Computed values

DFT (PBE) run on Heusler Ni2MnSb (space group Fm-3m, cubic) finished: calculated E_g = 0.00 eV